BEEF-vdW run on MgV6P4 (magnesium vanadium phosphide) (space group P-6m2), substitutional antimony on the phosphorus site (6-fold site), 1 in 12 finished: average DOS within approximately ±0.4 eV of the Fermi level = 0.843 states/eV per atom
PET-OMat-S (machine-learned potential) run on CaIrCoSi2 (calcium iridium cobalt silicide) (space group I-4m2) finished: mean atomic volume = 16.1 Å³ per atom
r²SCAN+D3(BJ) run on BeHg3S4 (space group I-42m) finished: harmonic mean of the directional hole effective masses = 0.244 mₑ
GGA-PBEsol run on Mn-Fe-Pd-Ni compound Mn2Fe2PdNi3 (space group P4/mmm), (110) face, 5.6 Å film finished: average DOS within approximately ±0.2 eV of the Fermi level = 0.874 states/eV per atom, spin polarization near the Fermi level = -41.80 %, maximum site-projected spin moment = 3.806 Bohr magnetons
DFT-LDA run on CdZn4Se2Te3 (space group R3m), (11-20) surface, 8.4 Å film finished: calculated minimum direct band gap = 1.576 eV
PET-OMat-S+D3(BJ) (machine-learned potential) run on Cs2CuAuI6 (cesium copper gold iodide) (space group I4/mmm) finished: incompressibility = 13 GPa
vdW-DF2 run on HfCoSi (hafnium cobalt silicide) (space group Pnma) finished: mean atomic volume = 15.2 Å³ per atom
r²SCAN+D3(BJ)-ATM run on LaScC (lanthanum scandium carbide) (space group Pmmn), substitutional barium on the lanthanum site, 1 in 12 finished: substitution energy = 0.77 eV
r²SCAN run on Hf2GaC (hafnium gallium carbide) (space group R3m), substitutional tin on the gallium site, 1 in 7 (remark: doubtful) finished: substitution energy = -0.14 eV
PBEsol+DMFT run on Mn-Fe-Pt-Ni compound MnFe2Pt2Ni5 (space group P4/mmm), substitutional copper on the nickel site (next to 4 Fe, 4 Ni and 4 Pt), 20% Cu finished: largest long-lived d-shell local moment in the paramagnetic state = 3.328 Bohr magnetons, largest unscreened (instantaneous) d-shell local moment = 3.529 Bohr magnetons
HSE06@PBE run on wurtzite AlAs(11-20) slab, 14.0 Å film finished: ionization energy = 5.74 eV [experimental value: AlAs (F-43m): ionisation energy 6 eV]
r²SCAN run on HPbSeBr (space group C2/m), substitutional iodine on the bromine site, 1 in 6 (remark: doubtful: it includes the strain energy of another functional's geometry) finished: substitution energy = 0.44 eV